DFT results

We ran r2SCAN+U on FeV5(PO4)6 [P1, No. 1] and found that its nearest neighbours (P–O) is 1.50 Å, its nearest neighbours (Fe–O) is 1.90 Å and its nearest neighbours (V–O) is 1.91 Å.
We ran DFT-r2SCAN on ErCoGa [Pnma, No. 62] and found that its nearest neighbours (Co–Ga) is 2.45 Å and its nearest neighbours (Er–Co) is 2.82 Å.
When Cs3InS3 [C2/m, No. 12] is calculated with r2SCAN+rVV10, the nearest neighbours (In–S) is 2.43 Å and the nearest neighbours (Cs–S) is 3.36 Å.
We ran DFT-r2SCAN on cubic perovskite RbPbF3 [Pm-3m, No. 221] and found that its nearest neighbours (Pb–F) is 2.40 Å and its nearest neighbours (Rb–F) is 3.39 Å.
When Y5SiBi2 [Pnma, No. 62] is calculated with r2SCAN+rVV10, the nearest neighbours (Y–Si) is 2.84 Å and the nearest neighbours (Y–Bi) is 3.16 Å.
When C9H11Cl2NO2 [C2/m, No. 12] is calculated with r2SCAN+rVV10, the nearest neighbours (H–N) is 1.03 Å, the nearest neighbours (C–H) is 1.09 Å, the nearest neighbours (C–O) is 1.23 Å, the nearest neighbours (C–N) is 1.34 Å, the nearest neighbours (C–C) is 1.52 Å and the nearest neighbours (C–Cl) is 1.79 Å.
When W2FeNi6 [C2/m, No. 12] is calculated with DFT-r2SCAN, the nearest neighbours (W–Ni) is 2.49 Å, the nearest neighbours (W–Fe) is 2.50 Å and the nearest neighbours (Ni–Ni) is 2.52 Å.
When ScTi2Fe3 [P4/mmm, No. 123] is calculated with DFT-r2SCAN, the nearest neighbours (Ti–Fe) is 2.57 Å and the nearest neighbours (Sc–Fe) is 2.82 Å.
We ran r2SCAN+rVV10 on LiIn2S3I [Cm, No. 8] and found that its nearest neighbours (Li–S) is 2.43 Å, its nearest neighbours (In–S) is 2.44 Å and its nearest neighbours (In–I) is 2.72 Å.
We ran r2SCAN+U on NaFeP2O6F2 [P21/c] and found that its nearest neighbours (P–O) is 1.50 Å, its nearest neighbours (P–F) is 1.57 Å, its nearest neighbours (Fe–O) is 1.96 Å and its nearest neighbours (Na–F) is 2.25 Å.
We ran DFT-r2SCAN on Hf3Pd4P3 [Pnma, No. 62] and found that its nearest neighbours (Pd–P) is 2.41 Å and its nearest neighbours (Hf–P) is 2.66 Å.
When CH7N5O3 [P-1, No. 2] is calculated with r2SCAN+rVV10, the nearest neighbours (H–N) is 1.01 Å, the nearest neighbours (O–N) is 1.25 Å and the nearest neighbours (C–N) is 1.32 Å.
We ran DFT-r2SCAN on Gd2Rh2Cd [Immm, No. 71] and found that its nearest neighbours (Rh–Rh) is 2.64 Å, its nearest neighbours (Rh–Cd) is 2.76 Å and its nearest neighbours (Gd–Rh) is 2.91 Å.
We ran r2SCAN+U on Tl3WF7 [R3m, No. 160] and found that its nearest neighbours (W–F) is 2.00 Å and its nearest neighbours (Tl–F) is 2.67 Å.
We ran r2SCAN+rVV10 on Hg(BF4)Cl [C2/m, No. 12] and found that its nearest neighbours (B–F) is 1.39 Å, its nearest neighbours (Hg–F) is 2.23 Å and its nearest neighbours (Hg–Cl) is 2.37 Å.
We ran DFT-r2SCAN on K2HF [R-3m, No. 166] and found that its nearest neighbours (K–F) is 2.69 Å and its nearest neighbours (K–H) is 2.78 Å.